DFT results

Calculations on C24H27NO6 (P1, no. 1) with HSE06 yield a calculated bandgap of 3.61 eV.
With HSE06, we obtain for CaFeGe2O6 (C2/c) a calculated bandgap of 1.98 eV.
Calculations on CdO (P63/mmc) with HSE06 yield a calculated bandgap of 1.09 eV. As measured, CdO (Fm-3m) has an optical gap of 2.5 eV (direct).
With r²SCAN+rVV10, we obtain for At1 Br1 Cd1 (P21/m, no. 11) a calculated bandgap of 1.97 eV.
With HSE06, we obtain for Cu2 Ge1 S2 Te1 (Imm2, no. 44) a calculated bandgap of 1.01 eV.
Calculations on Ba2Ga6O11 (Pnnm) with r²SCAN yield a calculated bandgap of 3.49 eV.
Calculations on Sc4Fe3Al16 (P4/mmm) with r²SCAN yield a calculated bandgap of 0.00 eV.
With HSE06, we obtain for K3CdB5O10 (P21/c) a calculated bandgap of 5.67 eV.
With r²SCAN, we obtain for In1 O8 P2 Ta1 (C2/m, no. 12) a calculated bandgap of 2.87 eV.
With HSE06, we obtain for Ag3GeCl2F6 (C2/m) a calculated bandgap of 0.00 eV.
Calculations on K2RhTe3O12 (R-3m) with HSE06 yield a calculated bandgap of 1.69 eV.
With HSE06, we obtain for SrAl2Se2S2 (Cccm) a calculated bandgap of 4.43 eV.
With HSE06, we obtain for Li2PbPuBr8 (P-1) a calculated bandgap of 1.44 eV.
Calculations on Cl2 F4 Se1 Tl2 (I4/mmm, no. 139) with HSE06 yield a calculated bandgap of 3.53 eV.
With HSE06, we obtain for Cs1 K1 S3 V1 (C2/m, no. 12) a calculated bandgap of 1.98 eV.
With HSE06, we obtain for Fe1 Li1 O6 Se2 (I-42d, no. 122) a calculated bandgap of 3.88 eV.
With HSE06, we obtain for As1 Pd1 Se1 (P21/c, no. 14) a calculated bandgap of 0.00 eV.
With r²SCAN+rVV10, we obtain for K2 Pb1 S4 Sn1 (Pmn21, no. 31) a calculated bandgap of 2.39 eV.
With r²SCAN, we obtain for Hf6 P1 Si2 (P-62m, no. 189) a calculated bandgap of 0.00 eV.
With r²SCAN, we obtain for Fe1 Ni12 Sn3 (P4/mmm, no. 123) a calculated bandgap of 0.00 eV.
With HSE06, we obtain for ordered ScSb0.2As0.8 (I4/m, no. 87) a calculated bandgap of 0.00 eV.
Calculations on Ba1 Na3 Sb3 Sr2 (Amm2, no. 38) with r²SCAN+rVV10 yield a calculated bandgap of 1.36 eV.
Calculations on C12H12CuN4O4 (C2/c, no. 15) with HSE06 yield a calculated bandgap of 3.09 eV.
Calculations on In2 Mg5 Sn4 (P2/m, no. 10) with HSE06 yield a calculated bandgap of 0.00 eV.